bare anatase TiO2(101), etch step NF3(g) → F (on 1 Ti) + F (on 2 Ti) + NF (on 1 O), which frees NOF, with the surface's Ti-O and Ti-O parted (NF3 breaking its N-F bond), 1.16 nm² cell by r²SCAN+rVV10 -> F-N distance at the transition state (a bond that the reaction breaks) 1.90 Å, lower bound on the transition state's imaginary frequency 250 cm-1